First-principles data

* dissociation of adsorbed ZnCl into adsorbed Zn and Cl on Ru(0001): r2SCAN+rVV10//rev-vdW-DF2 (remark: this method puts whole depositions too far uphill) reaction energy (each species adsorbed separately) -0.61 eV
* bare molybdenum(110), reaction MoO2Cl2 → MoOCl2* + O* at a full inhibitor layer of methanethiol (bound by MeSH → CH3S* + ½ H2; 7.8 per nm²), less one molecule per cell,, surface cell area 1.54 nm²: optB88-vdW//r2SCAN+rVV10 (remark: not checked against measurements; the inhibitors move aside, over an unknown barrier) reaction energy (from the separated reactants to the adsorbed products) -2.37 eV